DFT results

We ran DFT-PBEsol on a neutral missing aluminum atom (next to 9 Al, 2 La and 1 Rh) in LaRhAl<sub>11</sub> [P-1] (26-atom cell, from the pure elements) and found that its E<sub>form</sub> is 0.7 eV.